{"compound": "an O vacancy near the interface of HfO2/SiO2 on Si(001) (model 2)", "system": "0.5 Å into the amorphous SiO2 from interface 1, the upper (001) face of Si against SiO2, total charge 0, reaction: Si-Si + H2O → Si-OH + H-Si", "method": "r2SCAN+rVV10", "remark": "one path at one site in one model; the bonds that change differ from those named; not checked against measurements", "energy change from the isolated neutral site and gaseous H₂O to the initial state [eV]": -0.60, "TS energy referenced to the separated reactants, neutral site and gas-phase H₂O [eV]": 1.84, "formation energy of the final state from the neutral site and gas-phase H₂O [eV]": -0.55}
{"compound": "regular Si-O bond near the interface of SiO₂ on the polar faces of Al₀.₂₅Ga₀.₇₅N", "system": "1.6 Å into the amorphous SiO2 from interface 1, the metal face, (0001), of Al0.25Ga0.75N against SiO2, total charge 0, reaction: Si-O + H2O → Si-OH + H-O", "method": "r²SCAN", "remark": "one path at one site in one model; may include a change elsewhere in the stack; not checked against measurements", "energy change from the isolated neutral site and gaseous H₂O to the initial state [eV]": -1.26, "TS energy referenced to the separated reactants, neutral site and gas-phase H₂O [eV]": 0.57, "formation energy of the final state from the neutral site and gas-phase H₂O [eV]": -2.48}
{"compound": "O-vacancy center near the dielectric/semiconductor interface of HfO₂/SiO₂/s-Si₀.₇₅Ge₀.₂₅(001) (strained to Si)", "system": "0.7 Å into the amorphous SiO2 from interface 1, the upper (001) face of Si0.75Ge0.25 against SiO2, total charge 0, reaction: Si-Si + H2O → Si-OH + H-Si", "method": "r2SCAN+rVV10", "remark": "one path at one site in one model; not checked against measurements", "energy change from the isolated neutral site and gaseous H₂O to the initial state [eV]": -0.37, "TS energy referenced to the separated reactants, neutral site and gas-phase H₂O [eV]": 0.31, "formation energy of the final state from the neutral site and gas-phase H₂O [eV]": -1.83}
{"compound": "an O vacancy near the interface of GeO2 on Ge(001)", "system": "1.9 Å into the amorphous GeO2 from interface 1, total charge 0, reaction: Ge-Ge + H2O → Ge-OH + H-Ge", "method": "r²SCAN", "remark": "one path at one site in one model; may include a change elsewhere in the stack; not checked against measurements", "energy change from the isolated neutral site and gaseous H₂O to the initial state [eV]": -0.36, "TS energy referenced to the separated reactants, neutral site and gas-phase H₂O [eV]": 1.30}
{"compound": "oxygen vacancy (V_O) close to the interface between amorphous Al₂O₃ and amorphous SiO₂", "system": "0.9 Å into the amorphous SiO2 from interface 1, total charge 0, reaction: Si-Si + H2O → Si-OH + H-Si", "method": "r2SCAN+rVV10", "remark": "one path at one site in one model; an end point may not be fully relaxed; not checked against measurements", "energy change from the isolated neutral site and gaseous H₂O to the initial state [eV]": -0.54}
{"compound": "O vacancy near the interface of a-SiO₂ on ML MoS₂", "system": "3.2 Å into the amorphous SiO2 from interface 1, total charge 0, reaction: Si-Si + H2O → Si-OH + H-Si", "method": "HISS", "remark": "one path at one site in one model; an end point may not be fully relaxed; may include a change elsewhere in the stack; the reactants have a lower arrangement; not checked against measurements", "energy change from the isolated neutral site and gaseous H₂O to the initial state [eV]": -0.25}